First-principles data

Within DD-r²SCAN, Mo on Sn's site in rutile SnO2 in P42/mnm (net spin 1 μB at charge +1 and 2 μB at charge 0) (remark: such values missed their lab check) is found to have a Franck–Condon relaxation energy in charge state +1 after a vertical transition from charge state 0 of 0.91 eV, a mean number of phonons emitted (Huang–Rhys factor) on relaxing in charge state +1 from the charge 0 geometry of 13, an effective phonon frequency ħΩ for charge state +1 in the +1/0 configuration coordinate diagram of 65 meV, a Franck–Condon relaxation energy in charge state 0 after a vertical transition from charge state +1 of 0.88 eV, a mean number of phonons emitted (Huang–Rhys factor) on relaxing in charge state 0 from the charge +1 geometry of 13 and an effective phonon frequency ħΩ for charge state 0 in the +1/0 configuration coordinate diagram of 63 meV.
Within LAK on r²SCAN+rVV10 geometries, 2H-MoTe2 (P63/mmc) with Se on 1% of the Te sites (2.6×10²⁰ cm⁻³) (bulk layered crystal, periodic array of neutral dopants, at the undoped r2SCAN+rVV10 lattice, no spin-orbit coupling) (remark: not checked against measurements) is found to have a ΔE_VBM (doped minus undoped, host cores aligned) of 0.003 eV, a VBM spectral weight of 100 %, a Se character of the VBM of 0.3 %, a host-core-aligned shift of the conduction band minimum (CBM) with doping of 0.004 eV, a spectral weight retained by the conduction band edge of 100 % and a percentage contribution of selenium to the conduction band minimum (CBM) of 0.2 %.